{"formula": "CaSn2S3", "sg": "P-3m1, #164", "xc": "LDA", "volume [Å³/atom]": 23}
{"formula": "HfMn2Co2Zn", "sg": "P-4m2, #115", "case": "superlattice, 2/2 stacking", "xc": "SevenNet-l3i5 (machine-learned potential)", "volume [Å³/atom]": 13}
{"formula": "TaNbZn4Tl2", "sg": "P4/mmm", "case": "1 + 1 superlattice", "xc": "revTPSS", "remark": "doubtful: the k-mesh, or the interpolation on it, may be too coarse", "reflectance at 589 nm [%]": 53.27, "refractive index at 589 nm": 4.109, "extinction coefficient at 589 nm": 3.011}
{"formula": "Ni3HgAlGa", "sg": "Pmmm", "case": "2 + 2 superlattice", "xc": "PBEsol", "formation energy [eV/atom]": -0.4}